DFT results

Cd2Hg2ZnS5 (space group R3m), -1.5% biaxial strain in the (0001) plane by r²SCAN (remark: without LO-TO splitting) => highest zone-center phonon frequency 330 cm-1
monoclinic Ag2Co3Cu (space group C2/m) by GGA-PBEsol => density of states within about 0.2 eV of the Fermi level 0.841 states/eV per atom, spin polarisation near the Fermi level -61.35 %, shear modulus (Hill average) 61.24 GPa, Young's modulus (Hill average) 163.1 GPa, largest spin moment on one atom 1.713 μB, Poisson's ratio (Hill average) 0.332
Cs3Rb2AgSb2 (space group R-3m) by rev-vdW-DF2 => volume 44.2 Å³/atom
orthorhombic Co4La3Y (space group Imm2) by MACE-MPA-0 (machine-learned potential) => volume 21.9 Å³/atom